First-principles data

PBEsol with spin-orbit coupling predicts that single-layer SnTe with the SnS-type structure (+4% uniaxial zigzag strain, no in-plane Poisson relaxation, optimization started from the polar phase) (remark: not checked against measurements; it has no polar well) has a calculated band gap of 0.30 eV.
HSE06 on r²SCAN+rVV10 geometries gives Ca-doped polar orthorhombic HfO2 (Pca2₁) with Ca on 3.12% of cation sites and charge-compensating vacancies on 1.56% of O sites ((111)-oriented film at -2% biaxial strain, single Hf31CaO63 special quasirandom structure, lowest unconstrained polarization-switching path found for 32 formula units) a calculated band gap (at the transition state) of 5.39 eV.
HSE06 on r²SCAN+rVV10 geometries gives Ca/Zr co-substituted wurtzite AlN with cation-site fractions of 8.33% Ca and 8.33% Zr ((0001) film, equibiaxial strain 0%, one SQS realization, cell contents Al40Ca4Zr4N48) (remark: this method missed its lab check) a calculated band gap (counting any defect levels) of 3.46 eV.
HSE06 on r²SCAN+rVV10 geometries predicts that antipolar orthorhombic (Pbca) ZrO2 with Gd on 6.25% of the cation sites, Si on 3.12% of the cation sites and compensating vacancies on 1.56% of the O sites (stress-free, one quasi-random Zr29Gd2SiO63 cell) (remark: not checked against measurements; 4f levels left out) has a calculated band gap (counting any defect levels) of 5.37 eV.
HSE06 on r²SCAN+rVV10 geometries predicts that the 180° wall between polar domains on the (11-20) plane of wurtzite CuBr ({11-20} inversion domain boundary, biaxially strained by +3% in the plane normal to [0001]) (remark: not checked against measurements; small changes of the gap are unreliable) has a calculated band gap (of a single domain, on the supercell's k-mesh) of 2.17 eV, a calculated band gap (with the walls, on the supercell's k-mesh) of 2.17 eV, a valence band edge relative to a single domain's of -0.06 eV and a conduction band edge relative to a single domain's of -0.06 eV.
PBEsol gives Gd,Ta-codoped polar orthorhombic ZrO2 (Pca2₁) with 3.12% Gd and 3.12% Ta on the cation sites (zero stress, one Zr30GdTaO64 special quasirandom structure (SQS)) (remark: not checked against measurements; 4f levels left out) a calculated band gap (counting any defect levels) of 3.64 eV.
HSE06 gives polar orthorhombic (Pca21) HfO2 with Mg on 6.25% of the cation sites and Ta on 12.5% of the cation sites (stress-free, one quasi-random Hf26Ta4Mg2O64 cell) (remark: not checked against measurements) a calculated band gap (counting any defect levels) of 5.15 eV.
HSE06 on r²SCAN+rVV10 geometries gives antipolar orthorhombic (Pbca) ZrO2 with Si on 12.5% of the cation sites, with the dopants filling adjacent cation planes in turn, normal to the polar phase's c axis (unstrained Zr28Si4O64 supercell) (remark: not checked against measurements) a calculated band gap (counting any defect levels) of 5.11 eV.
DD-PBE0 on r²SCAN+rVV10 geometries gives n = 2 Ruddlesden–Popper O7Sr3Ti2 a calculated band gap of 3.61 eV. As measured, it has a band gap of 3.2 eV (layered perovskite).
r²SCAN+rVV10 gives SrTiO3 perovskite with 2 La on Sr sites and 1 strontium vacancy per 4 f.u. (lowest arrangement found, stress-free, space group Amm2) (remark: not checked against measurements) a calculated band gap of 2.60 eV.
r²SCAN predicts that layered hexagonal (held flat) Al0.75Sc0.25N with Zn on 18.8% of the cation sites and compensating vacancies on 6.25% of the N sites (stress-free, one quasi-random Al27Sc12Zn9N45 cell) (remark: the same calculation in HSE06 missed its lab check) has a calculated band gap (counting any defect levels) of 1.25 eV.
HSE06 predicts that tetragonal (P42/nmc) Hf0.5Zr0.5O2 with Sn on 6.25% of the cation sites (stress-free, one quasi-random Hf15Zr15Sn2O64 cell) (remark: not checked against measurements; the tetragonal cell is distorted, and is tetragonal only on average) has a calculated band gap (counting any defect levels) of 5.64 eV.
HSE06 gives t-Hf0.5Zr0.5O2 (space group P42/nmc) co-doped with 6.25% La and 6.25% Al on cation sites plus 3.12% compensating V_O per O site (zero stress, one Hf14Zr14La2Al2O62 special quasirandom structure (SQS)) (remark: not checked against measurements; the tetragonal cell is distorted, and is tetragonal only on average) a calculated band gap (counting any defect levels) of 5.63 eV.
HSE06 on r²SCAN+rVV10 geometries predicts that GaN in the zinc blende structure with zinc occupying 8.33% of the cation sites and oxygen 8.33% of the anion sites (zero stress, one Ga44Zn4N44O4 special quasirandom structure (SQS)) (remark: this method missed its lab check) has a calculated band gap (counting any defect levels) of 2.85 eV.
HSE06 predicts that wurtzite Al0.67Sc0.33N with Hf on 18.8% of the cation sites and compensating vacancies on 6.25% of the cation sites (stress-free, one quasi-random Al20Sc16Hf9N48 cell) (remark: this method missed its lab check) has a calculated band gap (counting any defect levels) of 2.82 eV.
HSE06 on r²SCAN+rVV10 geometries gives the 180° polarization domain wall on the (100) plane of orthorhombic ZrO2 (space group No. 29, Pca2_1) (with the tetragonal pattern reversed and the polar layers shifted by half a cell) (remark: not checked against measurements) a calculated band gap (of a single domain, on the supercell's k-mesh) of 5.52 eV, a calculated band gap (with the walls, on the supercell's k-mesh) of 5.49 eV, a valence band edge relative to a single domain's of 0.02 eV and a conduction band edge relative to a single domain's of -0.02 eV.
HSE06 on r²SCAN+rVV10 geometries gives α-PbO2-type TiO2 with 1 Zn for Ti and 2 F for O in 8 formula units (lowest arrangement found, stress-free, space group P1) (remark: not checked against measurements; the α-PbO2-type cell's phonons weren't tested) a calculated band gap of 4.32 eV.
HSE06 on r²SCAN+rVV10 geometries predicts that Gd-Ta co-doped Pbcn Hf0.5Zr0.5O2 (3.12 cat.% Gd, 3.12 cat.% Ta) (zero stress, one Hf15Zr15GdTaO64 special quasirandom structure (SQS)) (remark: not checked against measurements; 4f levels left out) has a calculated band gap (counting any defect levels) of 5.88 eV.
HSE06 gives wurtzite Al0.67Sc0.33N with Mg on 2.08% of the cation sites and O on 2.08% of the anion sites (stress-free, one quasi-random Al31Sc16MgN47O cell) (remark: this method missed its lab check) a calculated band gap (counting any defect levels) of 4.66 eV.
r²SCAN gives zinc blende GaN co-doped with 4.17% Mg and 4.17% Ti on the cation sites (zero stress, one Ga44Mg2Ti2N48 special quasirandom structure (SQS)) (remark: the same calculation in HSE06 missed its lab check) a calculated band gap (counting any defect levels) of 2.04 eV.
LDA predicts that Si-doped tetragonal HfO2 (P42/nmc) with 6.25% of the cation sites substituted (in-plane cell vectors of the polar phase's (001) plane scaled by +1% biaxial strain, own orientation of lowest energy, one special quasi-random Hf30Si2O64 cell) (remark: not checked against measurements; the tetragonal cell is distorted, and is tetragonal only on average) has a calculated band gap (counting any defect levels) of 4.44 eV.
PBEsol gives AlN, layered hexagonal, buckling suppressed by constraint, In dopant on 8.33% of cation sites (in-plane cell vectors of the wurtzite phase's (0001) plane scaled by -3% biaxial strain, one special quasi-random Al44In4N48 cell) (remark: the same calculation in HSE06 missed its lab check) a calculated band gap (counting any defect levels) of 2.97 eV.
r²SCAN gives Sc-doped polar orthorhombic ZrO2 (Pca2₁) with Sc on 6.25% of cation sites and charge-compensating vacancies on 1.56% of O sites ((001) film, equibiaxial strain -1%, one SQS realization, cell contents Zr30Sc2O63) (remark: not checked against measurements) a calculated band gap (counting any defect levels) of 3.86 eV.
HSE06 on r²SCAN+rVV10 geometries predicts that Y-doped polar orthorhombic ZrO2 (Pca2₁) with Y on 6.25% of cation sites and charge-compensating vacancies on 1.56% of O sites (unstressed, a single quasi-random Zr30Y2O63 supercell, uniform P reversal in which polar and spacer layers trade places) has a calculated band gap (at the transition state) of 5.12 eV.